1. bare monoclinic ZrO2(-111), C atom (in CH3S; bonded to 3 H and S) of reacted MeSH (split into CH3S (on Zr) and H (on O)), coverage 0.75 per nm²: r²SCAN+rVV10 (remark: other products may be lower) smallest bond length d(C–H) 1.09 angstrom, longest C–H bond length 1.10 angstrom, d_C-S 1.82 angstrom, vertical position with respect to the top non-H surface atom prior to adsorption 1.9 angstrom
2. pristine wurtzite ZnO(10-10), C atom (in C2H5Zn; bonded to 3 H and C) of the adsorbed product of the step ZnEt2 → ZnEt* + Et*, at a coverage of 0.75/nm²: r²SCAN+rVV10 (remark: the product may have lower forms) smallest bond length d(C–H) 1.09 angstrom, longest C–H bond length 1.10 angstrom, C-C bond distance 1.53 angstrom, vertical position with respect to the top non-H surface atom prior to adsorption 2.5 angstrom